formula, space group, case, theory, remark, result
Sr2Au3AlGe4, P-4m2, under uniaxial strain of -0.8% in the [001] direction, r²SCAN, -, density of states within about 0.2 eV of the Fermi energy 0.282 states/eV per atom
potassium metaniobate (KNbO3), Amm2, shear strain of +1.5% between the [001] and [100] directions, HSE06, "doubtful: the cells may differ in a second way, such as a distortion that only some of them made, so their differences needn't come from the stated change", calculated Eg 3.64 eV
Na2ZnSiSe4, I-4, at 4 GPa, AM05, -, hole eff. mass (directional harmonic avg.) 0.474 m_e
Ga2AlN2Sb, P63mc, -, LDA, doubtful, density of states within about 0.4 eV of the Fermi energy 0.198 states/eV per atom
C2H12Ga2N2, P21/c, at 4 GPa, LDA, doubtful, hole eff. mass (directional harmonic avg.) 1.613 m_e
KH2PO3Te, Cm, -, MACE-MPA-0 (machine-learned potential), -, formation energy -1.50 eV atom⁻¹
Mn3AlTe6, Pm, -, v2-sregTM, -, calculated Eg 0.00 eV
UCuP2, I4/mmm, -, HSE06, -, density of states within about 0.2 eV of the Fermi energy 0.257 states/eV per atom; spin polarization near EF 36.99 %; highest spin magnetic moment among all atomic sites 1.799 μB